Calculated properties

* MgZnSn₂As₄ [No. 82], Bi substitutional on Mg, 1 in 5: DFT (LDA) (remark: doubtful: it includes the strain energy of another functional's geometry) substitution energy 2.6 eV